{"formula": "isolated slab with 7 metal-atom layers built from bulk P42/nmc Hf0.5Zr0.5O2 in the (110) orientation", "case": "3.6 x 3.6 x 5.2 Å reference cell for hkl, interleaved Hf and Zr planes, uncovered surfaces", "xc": "r2SCAN+rVV10", "remark": "not checked against measurements; the film left that phase as it relaxed, and what it became depends on the search", "average bond length d_avg in cation layer 7 counted from the side where the vacuum level is higher [Å]": 2.058}
{"formula": "free-standing (011) slab of antipolar orthorhombic (Pbca) ZrO2 with 8 cation layers", "case": "hkl in the 10.1 × 5.3 × 5.1 Å cell setting, 3 H2O/74 Å² adsorbed on each face", "xc": "r2SCAN+rVV10", "remark": "not checked against measurements; sensitive to the arrangement of H", "average bond length d_avg in cation layer 7 counted from the side where the vacuum level is higher [Å]": 2.151, "average bond length d_avg in cation layer 8 counted from the side where the vacuum level is higher [Å]": 2.103}
{"formula": "vacuum-separated HfO2 (101) slab containing 8 cation planes and constructed from the non-centrosymmetric orthorhombic structure (space group Pca2_1)", "case": "polar c axis, F⁻ adsorption on the positive face and H⁺ adsorption on the negative face, 1 of each per 36 Å² surface cell", "xc": "r2SCAN+rVV10", "remark": "not checked against measurements", "average nearest-neighbour bond length in cation plane 7 starting from the polarisation's positive face [Å]": 2.124, "average nearest-neighbour bond length in cation plane 8 starting from the polarisation's positive face [Å]": 2.065}